{"compound": "LiYSi2O6", "space_group": "C2/c", "method": "r²SCAN", "calculated smallest direct band-gap energy Eg,dir [eV]": 5.63}
{"compound": "Mg3W2Cl12", "space_group": "P-31m", "method": "r2SCAN+U", "volumetric mass density [g/cm³]": 3.44, "E_hull (compound itself excluded from the hull) [meV per atom]": 1}
{"compound": "Y3Zr7Si8", "space_group": "P1", "method": "r²SCAN", "volumetric mass density [g/cm³]": 5.26, "E_hull (compound itself excluded from the hull) [meV per atom]": 54, "atomization energy per atom [eV per atom]": 5.86, "total density of states (TDOS) at EF [per eV per atom]": 0.57}
{"compound": "KCaBi", "space_group": "Pnma", "method": "r2SCAN+rVV10", "shear modulus [GPa]": 13.4, "Young's modulus E [GPa]": 33.9}
{"compound": "cesium manganese chloride (CsMnCl3)", "space_group": "Pm-3m", "method": "r2SCAN+U+rVV10", "magnetization M [μB per atom]": 0.0}
{"compound": "AgBiSeCl2", "space_group": "Cmcm", "system": "gap: HSE06, wavelength: 589, thickness: 500", "method": "r2SCAN+rVV10 with independent particles and HSE06's gap, at long wavelengths", "long-wavelength refractive index (IPA)": 2.60, "independent-particle birefringence Δn in the long-wavelength limit": 0.186}
{"compound": "Li6GeCN2", "space_group": "Imm2", "method": "r2SCAN+rVV10", "formation enthalpy [eV per atom]": -0.2}
{"compound": "CdZn2V6O12", "space_group": "I-4", "method": "r2SCAN+U", "magnetization M [μB per atom]": 0.0}